Calculated properties

DFT-HSE06 run on TaWSi (No. 62), neutral vacant tungsten site, 24 atoms per supercell, pure elements as reference (remark: doubtful: it includes the strain energy of another functional's geometry) finished: E_f = 0.88 eV
DFT-r2SCAN run on TiGaF₆ (No. 148), neutral copper interstitial defect, calculated in a cell of 32 atoms finished: electron spin polarization in an energy window around E_F = 99.35 %, net μ_spin per cell = 3 μ_B, largest on-site spin moment = 0.745 μ_B
PBEsol+D3(BJ) run on ordered Mg₀.₂₅Zn₀.₇₅O(100) surface (No. 139), slab thickness = 8.5 Å finished: conduction band minimum below the vacuum level = 3.40 eV
DFT-PBEsol run on CrNi4 (I4/m), (101) surface, 8.7 Å film finished: surface energy = 3.18 J m⁻²